transition-state theory on r²SCAN+rVV10 predicts that the reaction [S]* + Ru(tmm)(CO)3 → [S]Ru(tmm)(CO)2* + CO (Ru(tmm)(CO)3 = tricarbonyl(trimethylenemethane)ruthenium) at a full inhibitor layer of butanethiol (bound by BuSH → C4H9* + S* + ½ H2; 2.7 per nm²), less one molecule per cell, on clean W(110) (surface cell area 1.48 nm², p = 10 Pa) (remark: not checked against measurements; a lower path may exist; an upper limit; from a constrained structure, not a true saddle; the top may be a constrained point on the way into the layer; with estimated vibrations) has a log10(ν / s⁻¹) of the reaction out of the adsorbed state at 250 °C of 13.5 and a log10 of the rate constant from the adsorbed state in s⁻¹ at 250 °C of -20.1.

transition-state theory on r²SCAN+rVV10 gives the reaction O-H* + HfCp(OMe)3 → O-Hf(OMe)3* + CpH (HfCp(OMe)3 = (cyclopentadienyl)trimethoxohafnium) on methylated amorphous SiO2 (a model of SiOCH), with 2.8 Si-CH3 and 1.4 OH per nm² (1.45 nm² cell, gas at 10 Pa) (remark: this method missed its lab check on sticking probabilities; one patch of a glass that a learned potential made; the slab may have a lower form; with estimated vibrations) a log10(ν / s⁻¹) of the reaction out of the adsorbed state at 250 °C of 13.1 and a log10 of the rate constant from the adsorbed state in s⁻¹ at 250 °C of 4.7.

transition-state theory on r²SCAN+rVV10 predicts that the reaction Ge-H* + HfCl4 → Ge-HfCl3* + HCl on dimerized (100) face of Si0.5Ge0.5 (2×1 reconstruction, every dimer atom singly H-terminated) (surface cell area 1.22 nm², p = 10 Pa) (remark: this method missed its lab check on sticking probabilities; one random arrangement of the alloy; with estimated vibrations) has a log10(ν / s⁻¹) of the reaction out of the adsorbed state at 250 °C of 13.1 and a log10 of the rate constant from the adsorbed state in s⁻¹ at 250 °C of -0.6.

transition-state theory on r²SCAN+rVV10 predicts that the reaction O-[C3H9Si]* + Ru(EtCp)2 → O-Ru(EtCp)* + [C3H9Si]EtCp (Ru(EtCp)2 = bis(ethylcyclopentadienyl)ruthenium) at a full inhibitor layer of (dimethylamino)trimethylsilane (bound by SiMe3(NMe2) + H* → SiC3H9* + C2H7N; 2.5 per nm²) on amorphous HfO2 surface bearing 6.7 OH groups per nm² (surface cell area 1.19 nm², p = 10 Pa) (remark: not checked against measurements; from a constrained structure, not a true saddle; one patch of a glass that a learned potential made; with estimated vibrations) has a log10(ν / s⁻¹) of the reaction out of the adsorbed state at 250 °C of 12.5 and a log10 of the rate constant from the adsorbed state in s⁻¹ at 250 °C of -35.5.

transition-state theory on r²SCAN+rVV10 predicts that the reaction MoOCl4 → MoCl4* + O* at a full inhibitor layer of butylphosphonic acid (bound by BuPO3H2 → PC4H10O3* + ½ H2; 5.9 per nm²) on bare Mo(110) (1.54 nm² cell, gas at 10 Pa) (remark: not checked against measurements; each molecule is taken to wait as the bound ion; from a constrained structure, not a true saddle; its electronic state is in doubt; other bonds change too; the adsorbed precursor is ionized, so this holds only at about one per cell; the inhibitors move aside, over an unknown barrier; the top may be a constrained point on the way into the layer; with estimated vibrations) has a log10(ν / s⁻¹) of the reaction out of the adsorbed state at 400 °C of 12.2 and a log10 of the rate constant from the adsorbed state in s⁻¹ at 400 °C of -49.7.

transition-state theory on r²SCAN+rVV10 predicts that the reaction Hf(MeCp)2Me(OMe) → Hf(MeCp)2(OMe)* + Me* (Hf(MeCp)2Me(OMe) = methoxo(methyl)bis(methylcyclopentadienyl)hafnium) at a full inhibitor layer of 3-hexyne (bound by hexyne → C6H9* + ½ H2; 3.2 per nm²), less one molecule per cell, on bare Ru(0001) (1.57 nm² cell, gas at 10 Pa) (remark: not checked against measurements; an unconfirmed saddle; with estimated vibrations) has a log10(ν / s⁻¹) of the reaction out of the adsorbed state at 250 °C of 10.4 and a log10 of the rate constant from the adsorbed state in s⁻¹ at 250 °C of -4.5.

transition-state theory on r²SCAN+rVV10 gives the reaction Mo(NMe2)4 → Mo(NMe2)3* + NMe2* (Mo(NMe2)4 = tetrakis(dimethylamido)molybdenum) on clean Co(0001) (surface cell area 0.84 nm², p = 10 Pa) (remark: this method missed its lab check on sticking probabilities; crowded by its periodic images) a log10(ν / s⁻¹) of the reaction out of the adsorbed state at 250 °C of 13.6 and a log10 of the rate constant from the adsorbed state in s⁻¹ at 250 °C of 10.0.

transition-state theory on r²SCAN+rVV10 gives the reaction HfCp(NMe2)3 → Hf(C5H5)(NMe2)2* + NMe2* (HfCp(NMe2)3 = (cyclopentadienyl)tris(dimethylamido)hafnium) at a full inhibitor layer of hexafluoroacetylacetone (enol) (bound by Hhfac → C5HO2F6* + ½ H2; 2.7 per nm²), less one molecule per cell, on clean Cu(111) (surface cell area 1.48 nm², p = 10 Pa) (remark: not checked against measurements; an unconfirmed saddle; the inhibitors move aside, over an unknown barrier; with estimated vibrations) a log10(ν / s⁻¹) of the reaction out of the adsorbed state at 250 °C of 9.8 and a log10 of the rate constant from the adsorbed state in s⁻¹ at 250 °C of -4.2.

transition-state theory on r²SCAN+rVV10 predicts that the reaction [C6H6N]* + MoO2Cl2 → Cl* + [C6H6N]MoO2Cl at a full inhibitor layer of aniline (bound by aniline + OH* → C6H6N* + H2O; 3.9 per nm²), less one molecule per cell, on amorphous Ta2O5 surface bearing 4.7 OH groups per nm² (surface cell area 1.27 nm², p = 10 Pa) (remark: not checked against measurements; one patch of a glass that a learned potential made; the slab has a lower form; with estimated vibrations) has a log10(ν / s⁻¹) of the reaction out of the adsorbed state at 400 °C of 12.7 and a log10 of the rate constant from the adsorbed state in s⁻¹ at 400 °C of 7.5.

transition-state theory on r²SCAN+rVV10 gives the reaction O-H* + Mo(MeCp)(CO)2(NO) → O-Mo(CO)2(NO)* + MeCpH (Mo(MeCp)(CO)2(NO) = dicarbonyl(methylcyclopentadienyl)(nitrosyl)molybdenum) at a full inhibitor layer of acetylacetone (enol) (bound by Hacac + OH* → C5H7O2* + H2O; 3.6 per nm²) on amorphous Al2O3 with 7.2 OH per nm² (1.11 nm² cell, gas at 10 Pa) (remark: not checked against measurements; a surface atom is drawn up, over an unknown barrier; an unconfirmed saddle; one patch of a glass that a learned potential made; the slab has a lower form; with estimated vibrations) a log10(ν / s⁻¹) of the reaction out of the adsorbed state at 250 °C of 11.7 and a log10 of the rate constant from the adsorbed state in s⁻¹ at 250 °C of -14.7.

transition-state theory on r²SCAN+rVV10 gives the reaction O-H* + Hf(NMe2)4 → O-Hf(NMe2)3* + HNMe2 (Hf(NMe2)4 = tetrakis(dimethylamido)hafnium) at a full inhibitor layer of butanethiol (bound by BuSH + OH* → C4H9S* + H2O; 2.7 per nm²) on amorphous TiO2 surface bearing 4.1 OH groups per nm² (surface cell area 1.46 nm², p = 10 Pa) (remark: not checked against measurements; a lower path may exist; a surface atom is drawn up, over an unknown barrier; from a constrained structure, not a true saddle; one patch of a glass that a learned potential made; the top may be a constrained point on the way into the layer; with estimated vibrations) a log10(ν / s⁻¹) of the reaction out of the adsorbed state at 250 °C of 13.1 and a log10 of the rate constant from the adsorbed state in s⁻¹ at 250 °C of -0.3.

transition-state theory on r²SCAN+rVV10 predicts that the reaction aniline → NHPh* + H* (by N-H scission) on clean Ta(110) (surface cell area 1.23 nm², p = 10 Pa) (remark: this method missed its lab check on sticking probabilities; with estimated vibrations) has a log10(ν / s⁻¹) of the reaction out of the adsorbed state at 250 °C of 13.0 and a log10 of the rate constant from the adsorbed state in s⁻¹ at 250 °C of 7.1.

transition-state theory on r²SCAN+rVV10 predicts that the reaction MoO2Br* + H2 → MoHOBr(OH)* on amorphous Si3N4 at coverages of 4.3 NH2/nm² and 4.3 NH/nm² after conversion of one N-H* site to N-MoO2Br* by MoO2Br2 with release of HBr (surface cell area 1.16 nm², p = 10 Pa) (remark: not checked against measurements; a lower path may exist; its edge-sharing tetrahedra may be unusually reactive; one patch of a glass that a learned potential made; the precursor's own reaction is doubtful; the slab has a lower form; with estimated vibrations) has a log10(ν / s⁻¹) of the reaction out of the adsorbed state at 250 °C of 9.9 and a log10 of the rate constant from the adsorbed state in s⁻¹ at 250 °C of -9.0.

transition-state theory on r²SCAN+rVV10 gives the reaction phenol → C6H5O* + H* (by C-H scission, with the H going to the surface's N) on bare TiN(100) (1.16 nm² cell, gas at 10 Pa) (remark: this method missed its lab check on sticking probabilities; with estimated vibrations) a log10(ν / s⁻¹) of the reaction out of the adsorbed state at 250 °C of 12.6 and a log10 of the rate constant from the adsorbed state in s⁻¹ at 250 °C of 0.9.

transition-state theory on r²SCAN+rVV10 predicts that the reaction [C6H15O3Si]* + Ru(tmm)(CO)3 → [C6H15O3Si]Ru(tmm)(CO)2* + CO (Ru(tmm)(CO)3 = tricarbonyl(trimethylenemethane)ruthenium) at a full inhibitor layer of trimethoxy(propyl)silane (bound by Si(nPr)(OMe)3 → SiC6H15O3* + ½ H2; 1.8 per nm²) on clean Pt(111) (surface cell area 1.67 nm², p = 10 Pa) (remark: not checked against measurements; an unconfirmed saddle; with estimated vibrations) has a log10(ν / s⁻¹) of the reaction out of the adsorbed state at 250 °C of 11.8 and a log10 of the rate constant from the adsorbed state in s⁻¹ at 250 °C of -5.6.

transition-state theory on r²SCAN+rVV10 gives the reaction O-[C3H9Si]* + Hf(NMe2)4 → O-Hf(NMe2)3* + [C3H9Si]NMe2 (Hf(NMe2)4 = tetrakis(dimethylamido)hafnium) at a full inhibitor layer of (dimethylamino)trimethylsilane (bound by SiMe3(NMe2) + H* → SiC3H9* + C2H7N; 3.4 per nm²) on amorphous InGaZnO4 with 6.9 OH per nm² (1.16 nm² cell, gas at 10 Pa) (remark: not checked against measurements; from a constrained structure, not a true saddle; one patch of a glass that a learned potential made; the slab has a lower form; with estimated vibrations) a log10(ν / s⁻¹) of the reaction out of the adsorbed state at 250 °C of 9.6 and a log10 of the rate constant from the adsorbed state in s⁻¹ at 250 °C of -15.8.

transition-state theory on r²SCAN+rVV10 gives the reaction Hf(MeCp)2Me(OMe) → Hf(MeCp)2(OMe)* + Me* (opening one of the surface's Si-Si bonds; Hf(MeCp)2Me(OMe) = methoxo(methyl)bis(methylcyclopentadienyl)hafnium) on Si(100)-(2×1), with one H on each dimer atom (1.18 nm² cell, gas at 10 Pa) (remark: this method missed its lab check on sticking probabilities; from a constrained structure, not a true saddle; with estimated vibrations) a log10(ν / s⁻¹) of the reaction out of the adsorbed state at 250 °C of 13.2 and a log10 of the rate constant from the adsorbed state in s⁻¹ at 250 °C of -0.4.

transition-state theory on r²SCAN+rVV10 predicts that the reaction [C2H3O2]* + MoCl5 → Cl* + [C2H3O2]MoCl4* at a full inhibitor layer of acetic acid (bound by AcOH + OH* → C2H3O2* + H2O; 4.5 per nm²), less one molecule per cell, on m-ZrO2(-111) hydroxylated with 4.5 bridging OH nm⁻² (surface cell area 1.33 nm², p = 10 Pa) (remark: not checked against measurements; from a constrained structure, not a true saddle; the true top may be higher; with estimated vibrations) has a log10(ν / s⁻¹) of the reaction out of the adsorbed state at 400 °C of 13.2 and a log10 of the rate constant from the adsorbed state in s⁻¹ at 400 °C of 12.9.

transition-state theory on r²SCAN+rVV10 predicts that the reaction O-H* + Ru(tmm)(CO)3 → O-Ru(CO)3(tmm·H)* (Ru(tmm)(CO)3 = tricarbonyl(trimethylenemethane)ruthenium) at a full inhibitor layer of bis(dimethylamino)dimethylsilane (bound by SiMe2(NMe2)2 + H* → SiC4H12N* + C2H7N; 1.4 per nm²), less one molecule per cell, on Cu2O(100) surface bearing 5.6 bridging OH groups per nm², representing the native oxide of copper (surface cell area 1.43 nm², p = 10 Pa) (remark: not checked against measurements; with estimated vibrations) has a log10(ν / s⁻¹) of the reaction out of the adsorbed state at 250 °C of 12.4 and a log10 of the rate constant from the adsorbed state in s⁻¹ at 250 °C of 6.3.